With r2SCAN, we obtain for lanthanum tantalum oxynitride (#1) an E_form of -2.25 eV/atom. Calculations on chlorine at an interstitial site (Clᵢ) in eulytite (bismuth orthosilicate) with r²SCAN, against HSE06's band edges yield an energy of the defect's acceptor level (E_VBM = 0) of 1.13 eV and a trap depth of the deepest defect level, relative to the nearest band edge of 1.13 eV. With r2SCAN, we obtain for the (111) surface of rock-salt BaO (Fm-3m) (on: cation) (remark: with the H2O split) an E_ads (H₂O, metal/metalloid ion site) of -2.38 eV. Calculations on Co₄Ni₃ (#139) with r2SCAN yield an E_form of 0.00 eV/atom. With r²SCANh, we obtain for Ag8Rh7SbS16 (Cm) a calculated energy band gap of 0.13 eV. Calculations on VCo₄₇Ga₁₆ (#42) with r2SCAN yield a volume of 11.5 Å3/atom. Calculations on Mn₁₆Si₁₅O₄₄(PO₄) (#1) with r²SCAN+U yield an E_form of -2.65 eV/atom. With r²SCAN+rVV10, we obtain for silver sulfide (#19) a modulus of rigidity of 18 GPa and a modulus of elasticity in tension of 51 GPa. With r2SCAN, we obtain for Y₅GaSe₄ (#87) a compression modulus of 75 GPa. Calculations on the Ba₃MgSi₂O₈(101) surface (#15) with r2SCAN yield a surface formation energy of 0.91 J m-2. With r2SCAN, we obtain for the Ta₃Nb₈SbO₂₈F₄(023) surface (#65) a surface formation energy of 1.05 J m-2. Calculations on CuFeO₃ (#148) with r²SCAN+U+rVV10 yield a calculated energy band gap of 0.74 eV. Calculations on BaSrPrNbO6 (P-1) with r²SCAN+rVV10 yield a compression modulus of 139 GPa. Calculations on Zr₂Ge₃ (#69) with r2SCAN yield a magnetic moment per atom of 0.00 Bohr magnetons per atom. With r2SCAN, we obtain for the Ca₂Pd₃(010) surface (#64) a work function of 2.91 eV. Calculations on BaAg2SnS4 (I222) with r²SCAN+rVV10 yield a Wulff shape flatness of 1.02 and a Wulff area ratio A_{hkl}/A_total for the dominant form of 25 %.